DFT results

regular silicon-silicon bond near the interface of SiO2 on Si0.75Ge0.25(001) biaxially strained to match silicon, 1.5 Å into the Si0.75Ge0.25 from interface 1, total charge 0, reaction: Si-Si + HF → Si-F + H-Si
functional: HISS + transition-state theory with a kT/h prefactor
remark: one path at one site in one model; more than one step, with one saddle converged; not checked against measurements
common logarithm of the zero-point-corrected back-reaction rate in s⁻¹ at 125 °C: -11.2
common logarithm of the zero-point-corrected back-reaction rate in s⁻¹ at 400 °C: -1.1

tetragonal Ti2CN (I41/amd), vacancy-mediated Pd diffusion on the Ti sublattice, an ordered alloy
functional: r2SCAN meta-GGA
remark: this method missed its lab check; diffusion in real samples may be far faster
activation energy of diffusion with equilibrium vacancies, referenced to bulk Ti: 9.11 eV

alpha-quartz GeO2, Mg dopant on a Ge site, net spin 0 μB at charge 0 and 1 μB at charge -1, in a metastable form at charge 0
functional: DD-r²SCAN
remark: it has rearranged away from the named sites; a lower electronic state was found; one vibration describes it poorly; from an extrapolated curve; such barriers missed their lab check, and real ones can be far lower
ΔE_b for electron capture, q = 0 (classical, from potential energy curves along the configuration coordinate): 0.00 eV
activation barrier for capture of an electron at charge 0, Marcus model: 0.04 eV
Marcus activation energy for hole capture by the defect in charge state -1: 0.10 eV

non-crystalline In-Zn oxide of metal composition In:Zn = 1:5, O atom (bonded to 3 In and 1 Zn; 3.78 Å from the defect) at interstitial H (charge +1; as a hydroxyl; nearest metals Zn at 2.3 Å, Zn at 2.4 Å, In at 2.5 Å, In at 2.7 Å and Zn at 2.9 Å)
functional: LAK on r²SCAN geometries
remark: such values missed their lab check; a learned potential made the glass
¹⁷O QCC (C_Q): 2.32 MHz

cubic CaF2, O dopant on a F site neighboring an O dopant on a F site, charge +1, D2h symmetry
functional: HSE06 at r²SCAN's lattice
O-O bond distance at the defect site: 1.317 Å

O vacancy decorated with 2 F atoms near the amorphous SiO2/amorphous InGaZnO4 interface, 6.3 Å into the amorphous InGaZnO4 from interface 2
functional: HISS
remark: one site in one model; an unsure charge correction; a lower structure may be missing; its depth differs with its charge; not checked against measurements
ΔE_pass relative to F2 molecules, E_F at mid-gap of a-InGaZnO4 (negative = exothermic): -4.80 eV
energy of the passivation reaction with 2 HF that releases H2 (negative = exothermic), E_F at midgap of amorphous InGaZnO4: 1.29 eV

Langmuir–Hinshelwood step MoCl5* + Al* → MoCl4* + AlCl* on the (110) surface of Mo precovered with 14.3 Al per nm², 1.12 nm² cell
functional: harmonic transition-state theory on RPBE//rev-vdW-DF2
remark: it may split as it lands; a lower path, on which other bonds change too, may exist; may be too fast, as any rise to the separated fragments isn't counted
lg(k_f/s⁻¹) at 200 °C, site-normalised, unit coverages: 5.4
lg(k_f/s⁻¹) at 300 °C, site-normalised, unit coverages: 6.8
lg(k_f/s⁻¹) at 400 °C, site-normalised, unit coverages: 7.8

vacant N site near the boundary between non-crystalline Al2O3 and non-crystalline Si3N4, 5.2 Å into the amorphous Si3N4 from interface 2, at a site bonded to 3 Si
functional: HISS
remark: one site in one model; not converged with the cell's size; the same calculation in HSE06 missed its lab check
Hubbard U of the defect level, U_eff, with q = -2 as the middle charge state: -1.10 eV

alpha-quartz SiO2 (P3221), Al dopant on a Si site neighboring interstitial Cu, charge +1, C1 symmetry, atom: the defect's Al, with 4 O as neighbours
functional: r2SCAN meta-GGA
single-atom spring constant k_max along the stiffest direction with all other atoms clamped: 45.3 eV/Å²
on-site IFC (intermediate axis, other atoms fixed): 30.3 eV/Å²
on-site IFC (softest axis, other atoms fixed): 15.1 eV/Å²

clean (100) facet of TiN, ordered monolayer of the carboxylic acid C12H24O3 (R-COOH → RCOO* + ½ H2, R = 11-hydroxyundecyl), 4.48 molecules per nm², 2 per cell
functional: rev-vdW-DF2
remark: this kind of calculation missed its lab check
monolayer thickness d between the uppermost atoms of the uncoated substrate and of the molecules, neglecting H: 14.6 Å

TS of the protolysis IrF6(g) + CH3SH(g) → Ir(CH3S)F5(g) + HF(g), doublet path
functional: ωB97X-D3(BJ)
r_H–F (forming bond): 1.22 Å
Mayer bond order of the developing hydrogen–fluorine bond: 0.34

F⁻-induced Si–N bond scission in Si(OH)3-NHSiH3 (a cluster representing silicon nitride) in water, 4 further explicit waters, etchant at 1 mol/L, associative path
functional: LC-ωPBE-D3(BJ)/SMD//B3LYP-D4
remark: this method missed its lab check
product-complex free energy at 25 °C, referenced to the free reactants: -4.2 kJ/mol

amorphous In-Ga-Zn oxide (In:Ga:Zn = 2:3:1), In atom (neighbours O at 2.01, 2.07, 2.07, 2.24 and 2.44 Å; nearest metal Ga at 3.05 Å; 2.74 Å from the defect) at interstitial H (charge +1; as a hydroxyl; nearest metals Zn at 2.5 Å, Ga at 2.6 Å, In at 2.6 Å, In at 2.7 Å and In at 2.7 Å)
functional: HSE06 ΔSCF on r²SCAN geometries
remark: not checked against measurements; a learned potential made the glass; without the cell's charged background, about 0.2 eV higher per unit of positive charge
In 3d BE shift vs. mean In BE of the defect-free film: 0.22 eV

non-crystalline Ga-Zn oxide of metal composition Ga:Zn = 1:5, Ga atom (bonded to 4 O; 3.69 Å from the defect) at an O vacancy holding two H (charge 0; as two H on metals; the missing O was bonded to 1 Ga and 3 Zn; nearest metals Zn at 1.6 Å, Ga at 2.0 Å, Zn at 2.2 Å, Zn at 2.3 Å and Ga at 3.3 Å)
functional: HSE06 on r²SCAN geometries
remark: such values missed their lab check; a learned potential made the glass
C_Q (e²qQ/h) of ⁷¹Ga: 16.8 MHz

In-Ga-Zn oxide (amorphous, 1:4:1 metal atomic ratio), O atom (neighbours Ga at 1.88 Å (which has 5 O), Ga at 1.91 Å (6 O), Ga at 2.02 Å (5 O)), defect-free, quenched sample 1, 1 eV broadening, energy scale calibrated to ZnO's measured peak
functional: r²SCAN with a full core hole
remark: not checked against measurements; a learned potential made the glass
O K-edge σ_abs at peak 1 of 2: 1.29 Mb
peak absorption cross section at the oxygen K edge (2nd peak out of 2): 0.89 Mb

monoclinic HfO2 (P21/c), S dopant on an O site neighboring an O vacancy, charge -1, spin 1/2, on the O site with 3 Hf at a mean 2.08 Å and the O site with 3 Hf at a mean 2.08 Å, about C1 symmetry, nucleus: O with 4 Hf at 2.14 to 2.26 Å, 2.14 Å from the atom with the most spin
functional: PBEsol on HSE06 geometries
remark: this charge is never the stable one; the sign means little, as η is near 1
¹⁷O nuclear quadrupole coupling e²Qq/h: 0.23 MHz

rutile TiO2, Fe dopant on a Ti site, charge -1, spin 5/2, about D2h symmetry, nucleus: O with 2 Ti at 1.90 to 1.91 Å and 1 Fe at 2.02 Å, 2.02 Å from the atom with the most spin, mean of 2 alike
functional: r²SCAN on HSE06 geometries
¹⁷O nuclear quadrupole coupling e²Qq/h: -1.99 MHz
∫(ρ↑ − ρ↓) dV over the atom's Voronoi cell: 0.082 electrons

Pt monomer at an A step (square microfacet) on Al(111)
functional: r²SCAN+rVV10
remark: the adatom is metastable, as it's lower once it enters or rearranges the surface
nearest-neighbour distance to Al at the foot of the step: 2.40 Å
magnitude of the Hirshfeld spin moment at the step's foot: 0.00 μB

outward H diffusion at Rh(100), the most weakly bound atom of an adsorbed layer of 10.4 H atoms/nm² (6 per cell), with the others left on the surface, from its most stable site 2.15 to 4.3 Å deep to that up to 2.15 Å deep, no tunneling
functional: r²SCAN+rVV10 + harmonic transition-state theory on rescaled rev-vdW-DF2 geometries and vibrations
remark: not checked against measurements; the saddle leads to a state with another adatom moved
log10 k (k in s⁻¹) at 200 °C: 7.2
log10 k (k in s⁻¹) at 300 °C: 8.2
log10 k (k in s⁻¹) at 400 °C: 8.8

short-circuited CoAl/PbZr0.5Ti0.5O3/CoAl (001) heterostructure with Co-terminated CoAl and with PbZr0.5Ti0.5O3 in the tetragonal P4mm phase, 17 cation planes thick, ending in (Zr,Ti)O2, ordered alloy, CsCl-type CoAl strained to fit the film, abrupt single-domain model
functional: PBEsol on r²SCAN+rVV10 geometries
remark: not checked against measurements; sensitive to spin; a band edge is near the Fermi level in r2SCAN+rVV10, so carriers may spill into the film
E_z in the film (+z along the out-of-plane polarization): -3.4 MV/cm

non-crystalline Ga-Zn oxide of metal composition Ga:Zn = 2:1, Ga atom (neighbours O at 1.82, 1.87, 1.88 and 1.88 Å; nearest metal Ga at 2.87 Å; 2.18 Å from the defect) at an O vacancy holding two H (charge +1; as H2; the missing O was bonded to 2 Ga and 2 Zn; nearest metals Ga at 2.2 Å, Ga at 2.3 Å, Zn at 2.3 Å, Zn at 2.4 Å and Zn at 3.4 Å)
functional: HSE06 on r²SCAN geometries
remark: a learned potential made the glass; this form is never the stable one in HSE06
atomic s spin population ρ_s in the PAW sphere: 0.001 electrons
p-orbital spin population in the atom's PAW sphere: 0.003 electrons
d-orbital spin population in the atom's PAW sphere: 0.003 electrons

C-type Dy2O3, interstitial Ni
functional: HSE06 hybrid DFT
remark: a lower state may be missing; a further charge may be stable; this method missed its lab check
q_min (lowest stable charge state): 0.00 e

OH-terminated monoclinic ZrO2(001) (7.5 bridging OH nm⁻²), those unreacted O-H bonds that were held in place (2 per cell) around the step O-H* + HfCl4 → O-HfCl3* + HCl, 1.1 nm² cell
functional: finite-field PBEsol
remark: not checked against measurements; each bond is taken as a local mode
total IR intensity of their stretching modes before the reaction step (electric field normal to the surface): 4 km/mol

oxidative addition [Rh(Me-amd)(CO)2] + CH4 → [RhH(Me-amd)(CH3)(CO)2] in the gas phase, Me-amd: N,N'-dimethylacetamidinate
functional: PBE0-D3(BJ)//ωB97X-D3(BJ)
remark: the same calculation in ωB97M-V missed its lab check on activation energies
298 K activation enthalpy for the singlet channel measured from the separated-reactant asymptote: 158.7 kJ/mol